First-principles data

KMnCl3 in Pm-3m / r²SCAN+U / electric field gradient (EFG) V<sub>zz</sub> at potassium nuclei 0.00 ×10²¹ V/m² / electric field gradient (EFG) V<sub>zz</sub> at manganese nuclei 0.00 ×10²¹ V/m² / electric field gradient (EFG) V<sub>zz</sub> at chlorine nuclei 9.46 ×10²¹ V/m² / EFG asymmetry parameter η at the Cl site 0.00 / absolute value of the nuclear quadrupole coupling constant of chlorine 18.7 MHz / highest Cl NQR frequency 9.34 MHz
La<sub>2</sub>Ni<sub>15</sub>Au<sub>2</sub> in #166 / r²SCAN / electric field gradient (EFG) V<sub>zz</sub> at lanthanum nuclei 3.46 ×10²¹ V/m² / EFG asymmetry parameter η at the La site 0.00 / absolute value of the nuclear quadrupole coupling constant of lanthanum 17.2 MHz / highest La NQR frequency 3.69 MHz
CrCoP<sub>2</sub> in #31 / r²SCAN / electric field gradient (EFG) V<sub>zz</sub> at chromium nuclei -2.50 ×10²¹ V/m² / EFG asymmetry parameter η at the Cr site 0.69 / absolute value of the nuclear quadrupole coupling constant of chromium 9.07 MHz / highest Cr NQR frequency 4.88 MHz / electric field gradient (EFG) V<sub>zz</sub> at cobalt nuclei 0.40 ×10²¹ V/m² / EFG asymmetry parameter η at the Co site 0.72
SrCu<sub>2</sub>SbAs in #129 / r²SCAN / electric field gradient (EFG) V<sub>zz</sub> at strontium nuclei 0.71 ×10²¹ V/m² / EFG asymmetry parameter η at the Sr site 0.00 / absolute value of the nuclear quadrupole coupling constant of strontium 5.21 MHz / highest Sr NQR frequency 0.868 MHz / electric field gradient (EFG) V<sub>zz</sub> at antimony nuclei 0.89 ×10²¹ V/m² / EFG asymmetry parameter η at the Sb site 0.00
Zr<sub>2</sub>CuSb<sub>3</sub> in #115 / r²SCAN / electric field gradient (EFG) V<sub>zz</sub> at zirconium nuclei -2.58 ×10²¹ V/m² / EFG asymmetry parameter η at the Zr site 0.36 / absolute value of the nuclear quadrupole coupling constant of zirconium 11.0 MHz / highest Zr NQR frequency 3.21 MHz / electric field gradient (EFG) V<sub>zz</sub> at copper nuclei 4.40 ×10²¹ V/m² / EFG asymmetry parameter η at the Cu site 0.00
C<sub>32</sub>H<sub>28</sub>Cu<sub>2</sub>N<sub>4</sub>O<sub>12</sub> in #2 / r²SCAN+rVV10 / electric field gradient (EFG) V<sub>zz</sub> at copper nuclei -10.6 ×10²¹ V/m² / EFG asymmetry parameter η at the Cu site 0.13 / absolute value of the nuclear quadrupole coupling constant of copper 56.4 MHz / highest Cu NQR frequency 28.3 MHz
Si<sub>2</sub>Se in #63 / r²SCAN+rVV10 / electric field gradient (EFG) V<sub>zz</sub> at selenium nuclei -40.2 ×10²¹ V/m² / EFG asymmetry parameter η at the Se site 0.44
Sc<sub>2</sub>CuZn in #123 / r²SCAN / electric field gradient (EFG) V<sub>zz</sub> at scandium nuclei 0.31 ×10²¹ V/m² / EFG asymmetry parameter η at the Sc site 0.72 / absolute value of the nuclear quadrupole coupling constant of scandium 1.63 MHz / highest Sc NQR frequency 0.331 MHz / electric field gradient (EFG) V<sub>zz</sub> at copper nuclei 0.84 ×10²¹ V/m² / EFG asymmetry parameter η at the Cu site 0.00
Li<sub>4</sub>CuMn<sub>3</sub>(PO<sub>4</sub>)<sub>4</sub> in #6 / r²SCAN+U / electric field gradient (EFG) V<sub>zz</sub> at copper nuclei 19.0 ×10²¹ V/m² / EFG asymmetry parameter η at the Cu site 0.67 / absolute value of the nuclear quadrupole coupling constant of copper 101 MHz / highest Cu NQR frequency 54.4 MHz
NaPbRhF6 in P42nm / r²SCAN / electric field gradient (EFG) V<sub>zz</sub> at rhodium nuclei 2.20 ×10²¹ V/m² / EFG asymmetry parameter η at the Rh site 0.09
CsCo<sub>2</sub>F<sub>6</sub> in #141 / r²SCAN+U / electric field gradient (EFG) V<sub>zz</sub> at cesium nuclei -1.09 ×10²¹ V/m² / EFG asymmetry parameter η at the Cs site 0.00 / absolute value of the nuclear quadrupole coupling constant of cesium 0.090 MHz / highest Cs NQR frequency 0.019 MHz / electric field gradient (EFG) V<sub>zz</sub> at cobalt nuclei -11.5 ×10²¹ V/m² / EFG asymmetry parameter η at the Co site 0.62
BaMgF<sub>6</sub> in #12 / r²SCAN / electric field gradient (EFG) V<sub>zz</sub> at barium nuclei -12.4 ×10²¹ V/m² / EFG asymmetry parameter η at the Ba site 0.08 / absolute value of the nuclear quadrupole coupling constant of barium 70.6 MHz / highest Ba NQR frequency 35.3 MHz / electric field gradient (EFG) V<sub>zz</sub> at magnesium nuclei -2.54 ×10²¹ V/m² / EFG asymmetry parameter η at the Mg site 0.18
BaSrMgSbAs in #36 / r²SCAN+rVV10 / electric field gradient (EFG) V<sub>zz</sub> at barium nuclei 9.00 ×10²¹ V/m² / EFG asymmetry parameter η at the Ba site 0.11 / absolute value of the nuclear quadrupole coupling constant of barium 51.3 MHz / highest Ba NQR frequency 25.7 MHz / electric field gradient (EFG) V<sub>zz</sub> at strontium nuclei 5.28 ×10²¹ V/m² / EFG asymmetry parameter η at the Sr site 0.24
CaMg<sub>5</sub>Cl<sub>12</sub> in #12 / r²SCAN+rVV10 / electric field gradient (EFG) V<sub>zz</sub> at calcium nuclei 1.05 ×10²¹ V/m² / EFG asymmetry parameter η at the Ca site 0.01 / absolute value of the nuclear quadrupole coupling constant of calcium 1.03 MHz / highest Ca NQR frequency 0.221 MHz
TlInZrCl<sub>6</sub> in #163 / r²SCAN+rVV10 / electric field gradient (EFG) V<sub>zz</sub> at zirconium nuclei 0.87 ×10²¹ V/m² / EFG asymmetry parameter η at the Zr site 0.00 / absolute value of the nuclear quadrupole coupling constant of zirconium 3.69 MHz / highest Zr NQR frequency 1.11 MHz / electric field gradient (EFG) V<sub>zz</sub> at chlorine nuclei 5.14 ×10²¹ V/m² / EFG asymmetry parameter η at the Cl site 0.89
DyCo12B6 in R-3m / r²SCAN / electric field gradient (EFG) V<sub>zz</sub> at boron nuclei 0.73 ×10²¹ V/m² / EFG asymmetry parameter η at the B site 0.67 / absolute value of the nuclear quadrupole coupling constant of boron 0.714 MHz / highest B NQR frequency 0.383 MHz
Ta<sub>2</sub>Mo<sub>2</sub>O<sub>11</sub> in #166 / r²SCAN+rVV10 / electric field gradient (EFG) V<sub>zz</sub> at tantalum nuclei 4.09 ×10²¹ V/m² / EFG asymmetry parameter η at the Ta site 0.00 / absolute value of the nuclear quadrupole coupling constant of tantalum 313 MHz / highest Ta NQR frequency 67.1 MHz / electric field gradient (EFG) V<sub>zz</sub> at molybdenum nuclei -1.50 ×10²¹ V/m² / EFG asymmetry parameter η at the Mo site 0.00
Ba<sub>2</sub>ZnSbP in #11 / r²SCAN+rVV10 / electric field gradient (EFG) V<sub>zz</sub> at zinc nuclei 11.4 ×10²¹ V/m² / EFG asymmetry parameter η at the Zn site 0.58 / absolute value of the nuclear quadrupole coupling constant of zinc 33.7 MHz / highest Zn NQR frequency 9.56 MHz / electric field gradient (EFG) V<sub>zz</sub> at antimony nuclei 10.9 ×10²¹ V/m² / EFG asymmetry parameter η at the Sb site 0.78
2H-AgInO<sub>2</sub> in #194 / r²SCAN / electric field gradient (EFG) V<sub>zz</sub> at silver nuclei -19.5 ×10²¹ V/m² / EFG asymmetry parameter η at the Ag site 0.00 / electric field gradient (EFG) V<sub>zz</sub> at indium nuclei 7.25 ×10²¹ V/m² / EFG asymmetry parameter η at the In site 0.00 / absolute value of the nuclear quadrupole coupling constant of indium 135 MHz / highest In NQR frequency 22.5 MHz
ScZrRuZn in #99 / r²SCAN / electric field gradient (EFG) V<sub>zz</sub> at zinc nuclei 1.51 ×10²¹ V/m² / EFG asymmetry parameter η at the Zn site 0.00 / absolute value of the nuclear quadrupole coupling constant of zinc 4.45 MHz / highest Zn NQR frequency 1.33 MHz
MgAgZnGa<sub>2</sub> in #63 / r²SCAN / electric field gradient (EFG) V<sub>zz</sub> at magnesium nuclei 0.95 ×10²¹ V/m² / EFG asymmetry parameter η at the Mg site 0.92 / absolute value of the nuclear quadrupole coupling constant of magnesium 4.57 MHz / highest Mg NQR frequency 1.22 MHz / electric field gradient (EFG) V<sub>zz</sub> at silver nuclei 4.65 ×10²¹ V/m² / EFG asymmetry parameter η at the Ag site 0.81
FrZnVP6O18 in P1 / r²SCAN+U / electric field gradient (EFG) V<sub>zz</sub> at vanadium nuclei 8.04 ×10²¹ V/m² / EFG asymmetry parameter η at the V site 0.13 / absolute value of the nuclear quadrupole coupling constant of vanadium 10.1 MHz / highest V NQR frequency 2.16 MHz
V<sub>5</sub>CrRu<sub>2</sub> in #139 / r²SCAN / electric field gradient (EFG) V<sub>zz</sub> at chromium nuclei 2.61 ×10²¹ V/m² / EFG asymmetry parameter η at the Cr site 0.00 / absolute value of the nuclear quadrupole coupling constant of chromium 9.46 MHz / highest Cr NQR frequency 4.73 MHz / electric field gradient (EFG) V<sub>zz</sub> at ruthenium nuclei -2.74 ×10²¹ V/m² / EFG asymmetry parameter η at the Ru site 0.00
C<sub>16</sub>H<sub>22</sub>Br<sub>6</sub>F<sub>2</sub>N<sub>2</sub>Sn in #2 / r²SCAN+rVV10 / electric field gradient (EFG) V<sub>zz</sub> at nitrogen nuclei 1.60 ×10²¹ V/m² / EFG asymmetry parameter η at the N site 0.78 / absolute value of the nuclear quadrupole coupling constant of nitrogen 0.793 MHz / highest N NQR frequency 0.750 MHz / electric field gradient (EFG) V<sub>zz</sub> at tin nuclei 2.75 ×10²¹ V/m² / EFG asymmetry parameter η at the Sn site 0.23